r2SCAN+rVV10 run on OH-terminated amorphous Al2O3 (7.2 OH nm⁻²), H2O adsorbed on a full inhibitor layer of bis(dimethylamino)dimethylsilane (bound by SiMe2(NMe2)2 + H* → SiC4H12N* + C2H7N; 1.8 per nm²), lateral cell area: 1.11 nm² (remark: one patch of a glass that a learned potential made; the slab has a lower form) finished: closest O···Al contact, O of the molecule to Al of the surface = 2.19 Å, closest H···O contact, H of the molecule to O of the surface = 1.67 Å, adsorption-induced elongation of the molecule's longest-stretched O-H bond = 4 %, net charge of the adsorbed molecule by Bader charge analysis = -0.05 e